- amorphous Al2O3 with 7.2×10¹⁴ OH/cm², reaction O-H* + TiCl4 → O-TiCl3* + HCl (first ligand exchange), in-plane supercell area 1.11 nm²: transition-state theory on r²SCAN+rVV10 (remark: this method missed its lab check on barriers; a lower path may exist; one patch of a glass that a learned potential made; other bonds change too) lg(k/s⁻¹), adsorbed state → TS, at 100 °C 5.6, lg(k/s⁻¹), adsorbed state → TS, at 200 °C 7.2, lg(k/s⁻¹), adsorbed state → TS, at 300 °C 8.3, lg(k/s⁻¹), adsorbed state → TS, at 400 °C 9.0
- bare bixbyite In2O3(111), etch step SOCl2(g) → Cl (on 2 In) + SOCl (on 1 In and 1 O), with the surface's In-O parted (SOCl2 breaking its S-Cl bond), 1.78 nm² cell: transition-state theory on rev-vdW-DF2//r²SCAN+rVV10 (remark: not checked against measurements) log₁₀[k(25 °C)/s⁻¹] for reaction from the adsorbed complex 10.2, log₁₀[k(250 °C)/s⁻¹] for reaction from the adsorbed complex 11.3, log₁₀[k(600 °C)/s⁻¹] for reaction from the adsorbed complex 11.9
- β-Si3N4(0001) functionalized with 6.0 NH2 and 6.0 NH per square nanometer, reaction N-H* + N-ZnEt* → (N)2Zn* + C2H6 (later ligand exchange; following N-H* + ZnEt2 → N-ZnEt* + C2H6; the grafted Zn is bonded to one N and one NH2 of the surface), A_cell = 1.50 nm²: transition-state theory on HSE06-D3(BJ)//r²SCAN+rVV10 (remark: r2SCAN+rVV10 missed its lab check on barriers; a lower path may exist; may be largely strain) common logarithm of the barrier-crossing rate coefficient in s⁻¹ at 100 °C -10.1, common logarithm of the barrier-crossing rate coefficient in s⁻¹ at 200 °C -5.2, common logarithm of the barrier-crossing rate coefficient in s⁻¹ at 300 °C -2.0, common logarithm of the barrier-crossing rate coefficient in s⁻¹ at 400 °C 0.2
- H-covered Ge(110) with one adatom bound to each topmost Ge, etch step (*Ge)(*GeH)GeBr2 → the surface without it + GeBr2(g) (GeBr2 leaving; once the site has reacted with 1 HBr), A_cell = 1.36 nm²: transition-state theory on HSE06-D3(BJ)//r²SCAN+rVV10 with a ωB97M-V cluster correction (remark: r2SCAN+rVV10 missed its lab check on barriers) log₁₀[k(25 °C)/s⁻¹] for the barrier-crossing step -5.8, log₁₀[k(250 °C)/s⁻¹] for the barrier-crossing step 2.8, log₁₀[k(600 °C)/s⁻¹] for the barrier-crossing step 7.4
- hydrogen-covered (111) surface of silicon, reaction SnCl2(g) + H* → SnHCl2* (insertion in a surface bond) at a surface Si atom, A_cell = 1.15 nm²: transition-state theory on HSE06-D3(BJ)//r²SCAN+rVV10 with a ωB97M-V cluster correction (remark: not checked against measurements) log10(kf/s⁻¹) at 800 °C starting from the adsorbed pre-reaction complex 4.9, log10(kf/s⁻¹) at 1000 °C starting from the adsorbed pre-reaction complex 6.1
- hydroxylated monoclinic HfO2(-111), with 2.3 terminal OH, 2.3 bridging OH and 2.3 H2O per nm², reaction O-H* + AlMe3 → O-AlMe2* + CH4 (first ligand exchange), 1.31 nm² cell: transition-state theory on RPBE//r²SCAN+rVV10 (remark: r2SCAN+rVV10 missed its lab check on barriers; other bonds change too) lg(k/s⁻¹), adsorbed state → TS, at 100 °C 11.5, lg(k/s⁻¹), adsorbed state → TS, at 200 °C 11.9
- hydroxylated rutile-SnO2(110) carrying 4.7 terminal OH nm⁻² and 4.7 bridging OH nm⁻², reaction O-ZnMe* + H2O → O-Zn(OH)* + CH4 (co-reactant's ligand exchange; following O-H* + ZnMe2 → O-ZnMe* + CH4; the grafted Zn is bonded to one O and one OH of the surface), in-plane supercell area 1.29 nm²: transition-state theory on RPBE//r²SCAN+rVV10 (remark: r2SCAN+rVV10 missed its lab check on barriers; sensitive to the slab's thickness) lg(k/s⁻¹), adsorbed state → TS, at 300 °C 2.8
- α-cristobalite SiO2(101) with 4.9 × 10¹⁴ NH2 cm⁻², etch step (*O)2SiF2 + HCl(g) → (*O)SiClF2 + *OH (HCl breaking the Si-O back bond; once the site has reacted with 1 HF), A_cell = 1.63 nm²: transition-state theory on HSE06-D3(BJ)//r²SCAN+rVV10 with a CCSD(T) cluster correction (remark: r2SCAN+rVV10 missed its lab check on barriers; a proton is already shared or passed in the adsorbed state; the surface is metastable, as it has a lower form) log₁₀[k(25 °C)/s⁻¹] for reaction from the adsorbed complex -16.3, log₁₀[k(250 °C)/s⁻¹] for reaction from the adsorbed complex -4.0, log₁₀[k(600 °C)/s⁻¹] for reaction from the adsorbed complex 2.5
- Si0.5Ge0.5(100)-(2×1), with one Cl on each dimer atom, etch step (*Ge)SiCl3 + Cl(g) → *Ge• + SiCl4(g) (Cl• breaking the last Si-Ge back bond, from the Si side; once the site has reacted with 2 Cl2), at a site where one Si atom starts bonded to Cl at 2.07, Cl at 2.07, Cl at 2.09, Cl at 2.68, Ge at 2.55 Å, 1.22 nm² cell: transition-state theory on r²SCAN+rVV10 (remark: this method missed its lab check on barriers; includes the strain of a crowded layer; one random arrangement of the alloy; semilocal DFT tends to lower or remove radicals' barriers) log10 of the rate coefficient in s⁻¹ for crossing the activation barrier from the adsorbed state, 25 °C 5.8, log10 of the rate coefficient in s⁻¹ for crossing the activation barrier from the adsorbed state, 250 °C 8.7, log10 of the rate coefficient in s⁻¹ for crossing the activation barrier from the adsorbed state, 600 °C 10.2